First-principles data

PdSrH6 (space group R-3m, #166), at the lattice parameters of SrNiH6 by HSE06 hybrid DFT -> theoretical smallest direct gap 3.232 eV, median energy of the optical transitions 6.188 eV
Cr3C2 (space group Cmcm), +3% biaxial strain in the (001) plane by HSE12 -> theoretical band gap 0.00 eV [lab value: unstrained Cr3C2 (Pnma): band gap = 0 eV (metallic, no gap)]
PtBa4TeI2 (space group P2/m, #10) by mBEEF -> density of states within about 0.2 eV of the Fermi level 0.609 states/eV per atom
CdBeSeTe (space group P3m1, #156) by GGA-PBEsol (remark: without LO-TO splitting) -> top optical phonon 502 cm⁻¹
Au7PdNi (space group P-31m, #162) by PET-OMat-S (machine-learned potential) -> bulk modulus 143 GPa
MoCo (space group R-3m) by r2SCAN+SOC (remark: not the ground state) -> net moment 0.80 μB per atom
Cu4Ni (space group P4_2/m, #84) by MACE-MPA-0 (machine-learned potential) -> energy of formation 0.01 eV per atom
C9H8BrNO2 (space group P-1, #2), under an applied pressure of 6 GPa by r2SCAN+D3(BJ) (remark: doubtful) -> mean electron mass 3.57 electron masses
Zn2Hg2CdTe5 (space group R3m, #160) by r2SCAN meta-GGA -> energy of formation -0.39 eV per atom
TaAl2N3O (space group Immm, #71) by BEEF-vdW -> volume 12.4 Å³ per atom
CsPH (space group C2/m) by GGA-PBEsol -> energy of formation -0.34 eV per atom
Ti3GeO (space group Cmcm, #63) by r2SCAN meta-GGA -> energy of formation -1.56 eV per atom
Ge3Si (space group P21/m) by HSE06 hybrid DFT -> theoretical band gap 0.58 eV
IAtCl2 (space group P-1, #2) by r2SCAN+D4 (remark: doubtful) -> mean electron mass 0.87 electron masses
Si3GeSn2 (space group P3m1, #156), -2% equibiaxial strain in (0001) by AM05 -> density of states within about 0.4 eV of the Fermi level 0.188 states/eV per atom
Cd8Mg2S6TeSe3 (space group Pm, #6) by GLLB-SC -> hole mass (harmonic mean over directions) 0.574 m_e
MgSc2SnO6 (space group P-3m1) by rev-vdW-DF2 -> theoretical band gap 0.62 eV
FeB (space group P-6m2), +1.5% uniaxial strain along [1-100] by r2SCAN meta-GGA -> density of states within about 0.2 eV of the Fermi level 0.415 states/eV per atom, mean Fermi velocity 3.860 10⁵ m/s, energy relative to the unstrained cell 2.222 meV/atom, uniaxial stress, positive in tension 5.877 GPa
Mo3V (space group Fm-3m, #225), under an applied pressure of 7.5 GPa by r2SCAN meta-GGA -> lattice constant a 6.165 Å, density 9.604 g/cm³, mean distance to the nearest neighbour 2.670 Å, shortest distance from Mo to its first shell of neighbours 2.670 Å, longest distance from Mo to its first shell of neighbours 2.670 Å, change in volume -2.726 %
In3GaSb4 (space group I-42m), -2% uniaxial strain along [110] by HSE06 hybrid DFT -> theoretical smallest direct gap 0.271 eV
RhRu (space group P-3m1, #164), [11-20] axis strained by +3%, remaining dimensions unchanged by r2SCAN meta-GGA -> density of states within about 0.2 eV of the Fermi level 1.220 states/eV per atom, energy relative to the unstrained cell 18.04 meV/atom, uniaxial stress, positive in tension 13.82 GPa
Li5PO (space group P4/mmm) by PET-OMat-S (machine-learned potential) -> volume 11.2 Å³ per atom
Sn2FeBa3O9 (space group P-3m1, #164), -1.6% strain applied along the [11-20] axis by HSE06 hybrid DFT -> theoretical band gap 0.00 eV
SnAgZr (space group Pnma, #62) by GGA-PBEsol -> energy of formation -0.36 eV per atom